DFT results

crystal & case & theory & remark & result \\
\hline
(101) surface of α-cristobalite SiO$_{2}$ with a single-silanol density of 4.9 nm⁻² & C atom (in C9H24N3Zr; bonded to 3 H and C; one of 3 alike) of the adsorbed product of the step O-H* + Zr(NEtMe)4 → O-Zr(NEtMe)3* + HNEtMe, adsorption density 0.61 nm⁻² & PBEsol ΔSCF on r2SCAN+rVV10 geometries & not checked against measurements; the product may have lower forms & core-level C 1s binding-energy shift (relative to C bonded to 3 H and C in gaseous Zr(NEtMe)4) -0.02 eV \\
0.25 ML O(hcp)/Ru(0001)-(2×2) & C atom (in C14H17Ru; bonded to H, 2 C and Ru, and to Ru of the surface) of the adsorbed product of the step Ru(EtCp)2 → C14H17Ru* + H* (Ru(EtCp)2 dissociates at a C-H bond of an ethyl's CH3), adsorption density 0.99 nm⁻² & r2SCAN ΔSCF on r2SCAN+rVV10 geometries & not checked against measurements; the product may have lower forms & C 1s core-level shift (CLS), vacuum-aligned by adding the adsorbate-free surface's work function, referenced to C bonded to H, 2 C and Ru in an isolated Ru(EtCp)2 molecule (heavy-neighbour distances 1.43, 1.43 and 2.18 Å) -0.13 eV; initial-state part of the C 1s shift (relative to C bonded to H, 2 C and Ru in gaseous Ru(EtCp)2, 1.43, 1.43 and 2.18 Å from its heavy neighbours, after adding the adsorbate-free surface's work function) 1.81 eV; final-state (screening) part of the C 1s shift (relative to C bonded to H, 2 C and Ru in gaseous Ru(EtCp)2, 1.43, 1.43 and 2.18 Å from its heavy neighbours, after adding the adsorbate-free surface's work function) -1.94 eV \\
hydroxylated m-HfO$_{2}$($\bar{1}$11) with terminal and bridging OH coverages of 2.3 and 2.3 nm⁻² & C atom (in C3H9Si; bonded to 3 H and Si; one of 3 alike) of reacted SiMe3Cl (split into C3H9Si (on O) and Cl (on Hf)), adsorption density 0.76 nm⁻² & r2SCAN ΔSCF on r2SCAN+rVV10 geometries & not checked against measurements; other products may be lower & C 1s binding energy shift relative to C bonded to 3 H and one Si in gas-phase SiMe3Cl -0.86 eV; initial-state part of the C 1s shift (relative to C bonded to 3 H and Si in gaseous SiMe3Cl) 0.02 eV; final-state (screening) part of the C 1s shift (relative to C bonded to 3 H and Si in gaseous SiMe3Cl) -0.88 eV \\
clean (110) surface of molybdenum & C atom (in C4H12N2Sn; bonded to 3 H and N; one of 4 alike) of reacted Sn(NMe2)4 (split into C4H12N2Sn (on Mo) and 2 × C2H6N (on Mo)), adsorption density 0.89 nm⁻² & RPBE ΔSCF on r2SCAN+rVV10 geometries & not checked against measurements; other products may be lower; the hole is probably overscreened in this small cell; a charge-transfer final state, so the main line may lie higher & vacuum-referenced C 1s binding-energy shift (using the adsorbate-free surface work function) relative to C bonded to 3 H and N in gaseous Sn(NMe2)4 -0.32 eV \\